First-principles data

[PBEsol on HSE06 geometries] A-type lanthanum(III) oxide, vacancy-Al pair (V_O–Al_La), S = 1/2 center of charge +1 and roughly Cs symmetry, on the O site coordinated by 6 La at 2.73 Å on average: net spin on all the Al atoms = 0.01 electrons, net spin on all the La atoms = 0.71 electrons, net spin on all the O atoms = 0.28 electrons
[r2SCAN + T-matrix and Boltzmann transport] rock-salt magnesium monoxide, P in an interstitial position (P_i), q = -1, without phonon-carrier scattering (remark: this method missed its lab check on dopants that give free carriers; the defect's scattering is probably a little low): lattice thermal conductivity at 300 K (1e17 defects/cm³) = 53.7 W/(m K), lattice thermal conductivity at 300 K (1e18 defects/cm³) = 53.2 W/(m K), lattice thermal conductivity at 300 K (1e19 defects/cm³) = 49.0 W/(m K), lattice thermal conductivity at 300 K (1e20 defects/cm³) = 31.0 W/(m K), lattice thermal conductivity at 300 K (1e21 defects/cm³) = 11.3 W/(m K)